reaction of [BF3-OH]⁻ with HF in water that breaks the B-O bond of the anion, 3 further explicit waters, etchant at 1 mol/L, direct path with no adduct
functional: PBE0-D3(BJ)/SMD//B3LYP-D4
remark: this method missed its lab check
Gibbs free energy of the reactant complex relative to the separated reactants at 25 °C: 12.5 kJ/mol
G(TS) − G(separated reactants) at 25 °C for forming B-F and breaking B-O: 117.2 kJ/mol
relative Gibbs energy of the post-reaction complex (25 °C, separated reactants as zero): -4.3 kJ/mol

amorphous MoO3 with 4.1 OH per nm² (a model of molybdenum's native oxide), carrying the product of O-H* + MoO2Cl2 → O-MoO2Cl* + HCl, reaction MoO2Cl* + H2 → MoHOCl(OH)*, 1.46 nm² cell
functional: r2SCAN+rVV10
remark: not checked against measurements; one patch of a glass that a learned potential made; the precursor's own reaction is doubtful
reaction barrier from the adsorbed state: 1.46 eV
ΔE‡ relative to the separated reactants: 1.42 eV
reaction energy before product desorption, relative to the separated reactants: 0.17 eV

4H-carborundum, Co_{Si}, 4H polytype, charge 0, spin 1/2, on the hexagonal site of Si, about Cs symmetry, nucleus: Co with 4 C at 1.92 to 1.96 Å, part of the defect and with the most spin
functional: PBEsol on HSE06 geometries
remark: may be spin-contaminated
spin-up minus spin-down electron count in the atom's Voronoi cell: 0.649 electrons

polar o-Hf0.5Zr0.5O2 with 3.12% of the cations replaced by Ca and 1.56% of the O sites left vacant as compensation, (001) film at -1% biaxial strain, one quasi-random Zr16Hf15CaO63 cell
functional: r2SCAN+rVV10
remark: not checked against measurements
unit-cell dimension a: 5.200 Å
unit-cell parameter b: 4.994 Å
c: 5.117 Å

fluorinated monoclinic ZrO2(001), with 7.5 bridging F per nm², after adsorbing 7.5 HF per nm², 1.07 nm² cell
functional: r2SCAN+rVV10
remark: a rebuilt layer, which a real surface needn't reach
E_VBM − E_vac for the upper half of the slab: -8.04 eV
E_LUMO − E_vac for the upper half of the slab: -3.64 eV

breakdown of Ir(CH2CHCH2)(CO)3 already adsorbed on iridium (111) into Ir(CH2CHCH2)(CO)2* and CO*
functional: harmonic transition-state theory on RPBE//rev-vdW-DF2
remark: it probably has a faster way to split
300 °C reverse rate constant per site at unit coverages, log10(k/s⁻¹): 2.8
log10 of the probability of reaction per surface impingement from the gas at 300 °C: 0.0

Al3Sc, open step along [11-2] on the (111) surface, L12 structure, unreconstructed, one layer high, from the vicinal (132) surface with terraces 5.8 Å wide, lowest-energy edge termination in PBEsol at midway chemical potentials, whose least coordinated atom is Sc with 6 neighbours, with 0.33 more Sc atoms per period than the crystal and its terraces would have
functional: RPBE on rescaled PBEsol geometries
remark: such dipoles came out smaller than the few measured ones
step-edge dipole p_step per unit cell along the step (positive if the work function drops): 1.337 D

freestanding (111)-oriented HfO2 thin film 2 cation layers thick, cut from the ferroelectric orthorhombic Pca2_1 phase, polar axis c, with 1 × (OH⁻ added on the positive face and H⁺ added on the negative face) per 45 Å² cell
functional: one-shot HSE06 on r2SCAN+rVV10 orbitals and geometries
remark: not checked against measurements
surface energy σ (mean of both faces, relative to the crystal and free H2O at 0 K): 1.0 J/m²
ΔE vs. bulk m-phase (P21/c) and free H2O at 0 K: 738.8 meV per cation
energy of the uncleaved crystal above the bulk monoclinic phase (space group P21/c): 71.9 meV per cation
reaction energy relative to the bare film per pair of charges added to the surfaces, with uptake of H2O (negative if favorable): -1.557 eV

non-crystalline AlOF, ligand transfer F* + TiCl4 → Cl* + TiFCl3, which hands Cl to a top Al atom (originally bonded to 4 F and 2 O), 1.39 nm² cell
functional: transition-state theory on HSE06-D3(BJ)//r2SCAN+rVV10
remark: r2SCAN+rVV10 missed its lab check on barriers; a higher saddle may lie on the way; a lower path may exist; one site of one small amorphous model; the barrier may be largely the molecule's release from another site; the products lie above the transition state; the starting site has a lower form
lg(k/s⁻¹) at 150 °C, reactant already adsorbed: -8.6
lg(k/s⁻¹) at 250 °C, reactant already adsorbed: -4.7
lg(k/s⁻¹) at 350 °C, reactant already adsorbed: -2.0

pre-reactive complex for the protonolysis reaction AlH(CH3)2 + CH3OH → AlH(CH3O)(CH3) + CH4 in the gas phase, singlet
functional: ωB97X-D3(BJ)
ΔS with respect to the free reactants at 298 K and 1 bar: -153.7 J/(mol K)
q_Hirshfeld (first reactant fragment): -0.29 e

gaseous SiCl2
functional: PBE0-D3(BJ)
molecular dipole: 0.90 D
ε_HOMO: -7.79 eV
calculated H-L gap: 4.89 eV
zero-point energy (ZPE): 7.3 kJ/mol
S°_298: 282 J/(mol K)
harmonic wavenumber of the most intense infrared absorption: 512 1/cm

hydrogenated amorphous SiCN with 39 atomic percent hydrogen (simulated as Si36N22C28H54), reaction Si-C + H2S → Si-SH + H-C of one molecule with one Si-C bond, at one 1.92 Å bond picked for a low transition state, with the attacked Si bonded to 2 N and 2 C, and the leaving C to 1 H and 3 Si at angles of 93°, 102° and 146° to the bond
functional: rev-vdW-DF2 on r2SCAN+rVV10 geometries
remark: barely checked against measurements; the glass is a bond-switching model; probably about 0.2 eV too low, to judge by coupled cluster on molecules; a higher saddle may lie on the way
energy of the activated complex relative to the free gas and the bare glass: 0.61 eV
barrier height from the molecule's lowest-energy configuration adjacent to the bond: 1.09 eV

CH3NCH2 on the Si/Ti-terminated (0001) surface of Ti5Si3
functional: rev-vdW-DF2
remark: the program warned about an electronic state
ΔZPE_ads: 0.01 eV
q_ads (Bader): -1.21 e
work-function difference between the surface with and without the adsorbate, one adsorbate per 1.44 nm²: -0.52 eV
highest unscaled harmonic adsorbate frequency ω_max: 2985 1/cm

polar o-HfO2 with 6.25% of the cations replaced by Lu and 1.56% of the O sites left vacant as compensation, (001) film at 0% biaxial strain, one quasi-random Hf30Lu2O63 cell, single domain, axis 1 the long one and 3 along the polarization as counted from fluorite
functional: r2SCAN+rVV10
clamped-ion e33: 0.58 C/m2
internal-relaxation part of the piezoelectric stress coefficient e33: -1.86 C/m2
clamped-ion elastic stiffness constant c33: 446 GPa

hydroxylated rutile SnO2(110), with 4.7 terminal OH and 4.7 bridging OH per nm², after adsorbing 0.8 HCl per nm², 1.29 nm² cell
functional: r2SCAN+rVV10
remark: from a provisional projection; sensitive to the slab's thickness
mean H-O ICOHP for added hydrogen bonded to 1 O: -8.06 eV
ICOBI_avg (H–O) for added H with 1 H–O bonds: 0.60

wurtzite GaN (space group P63mc), Mn on Ga's site, charge -1, spin 5/2, about C3v symmetry, nucleus: Mn with 4 N at 2.07 to 2.08 Å, part of the defect and with the most spin
functional: PBEsol on HSE06 geometries
remark: not checked against measurements
e²Qq/h (⁵⁵Mn): 0.69 MHz

wurtzite GaN doped with 16.7% Lu on the cation sites, (0001) film at -3% biaxial strain, one quasi-random Ga40Lu8N48 cell
functional: r2SCAN+rVV10
Ga effective coordination number: 4.0
average first-shell bond length of Ga: 1.932 Å
Lu effective coordination number: 4.0
average first-shell bond length of Lu: 2.129 Å
N effective coordination number: 3.8
average first-shell bond length of N: 1.950 Å

zirconium(IV) silicate (ZrSiO4) (space group I41/amd, tetragonal), N_{O}, in its lowest form at each charge
functional: r2SCAN
remark: the supercell may bias an open shell's anisotropy; not checked against measurements
slope of the defect formation energy versus biaxial strain in the (001) plane (tensile positive) for charge state 0: -41 meV/%
dE_f/dε for uniaxial stress ∥ [100] (ε > 0 in tension, q = 0, min. over orientations): -42 meV/%
dE_f/dε for uniaxial stress ∥ [100] (ε > 0 in tension, q = 0, max. over orientations): 3 meV/%

IGZO (ZnInGaO4) (space group R3m, rhombohedral), Fe_{In}, ordered model, charge +2, 3 unpaired electrons
functional: HSE06
remark: its small supercell probably lowers the symmetry
shortest Fe–O distance around Fe (×4): 1.92 Å
Fe–O stretching force constant for the 4 nearest O neighbors: 3.3 eV/Å²
distance between Fe and its 5th closest O neighbour: 1.93 Å
Fe–O stretching force constant for the 5th nearest O atom: 2.6 eV/Å²
distance between Fe and its 6th closest O neighbour: 1.95 Å
Fe–O stretching force constant for the 6th nearest O atom: 2.6 eV/Å²

the gas-phase reaction SiH3(hfac) → SiH3 + hfac, hfac: hexafluoroacetylacetonato
functional: a collision-limit estimate on PBE0-D3(BJ)
remark: not checked against measurements
upper limit of log10 k∞ (k∞ in s⁻¹) at 200 °C: -23.3
upper limit of log10 k∞ (k∞ in s⁻¹) at 300 °C: -15.8
upper limit of log10 k∞ (k∞ in s⁻¹) at 400 °C: -10.6

aqueous half-reaction [MoOCl2(OH)(H2O)2] + H⁺ + e⁻ ⇌ [MoOCl2(H2O)3]
functional: r2SCAN-D4/SMD//B3LYP-D4 with 12 explicit outer waters
remark: the method's mean absolute error on like measurements is 0.30 V
standard half-cell reduction potential versus SHE: -0.47 V

Sc(cyclo[C(CH2)CHCHCHCH]) adsorbed on Sc/Si-terminated ScSi(010) (axes c < a < b)
functional: r2SCAN+rVV10//rev-vdW-DF2
remark: the same calculation in rev-vdW-DF2 missed its lab check; the program warned about an electronic state
E_form (ref. Sc(s), CH4(g), H2(g)): 5.67 eV

gas-phase dissociative electron attachment e⁻ + Ru(CO)3(CNMe) → Ru(CO)3 + CNMe⁻ (as loosely held pieces), CNMe: methyl isocyanide
functional: PBE0-D3(BJ)//ωB97X-D3(BJ)
remark: not checked against measurements
minimum energy thermochemically required for the reaction at 0 K: 2.40 eV

fragmentation of adsorbed CH3NH into CH3 and NH adspecies on Si-terminated Mo5Si3(110)
functional: optB88-vdW//rev-vdW-DF2
remark: the same calculation in rev-vdW-DF2 missed its lab check
activation energy (E_a) relative to the adsorbed reactant state: 2.41 eV